Computed values

Task: estimate the r²SCAN+rVV10 result for a free-standing (011) film of 8 cation layers cut from monoclinic (P21/c) HfO2 (with 3 × (O replaced by NH) on each face per 37 Å² cell) (remark: not checked against measurements).
Answer: γ_surf (mean of both faces, relative to the crystal and free NH3 and H2O at 0 K) 3.18 J m⁻², energy with respect to the bulk monoclinic (P21/c) phase and isolated NH3 and H2O molecules at 0 K 924.3 meV per cation and reaction energy relative to the bare film per O replaced by NH, with NH3 consumed and H2O released (negative if favorable) 0.926 eV

Q: What does LDA on rescaled PBEsol geometries give for the Ru (01-19) surface (P63/mmc, no. 194) (unreconstructed (0001) vicinal) (remark: not checked against measurements)?
A: The γ_surf is 3.49 J m⁻².